Simulation summary

PBEsol predicts that Sc4GeS2 (I4/mmm, no. 139) has an electrical resistivity at 300 K of 35 micro-ohm cm. HSE06, on the structure from r²SCAN+rVV10 gives HgCdPCl (Pmma, no. 51) an optical dielectric constant ε∞ calculated with HSE06 of 5.09.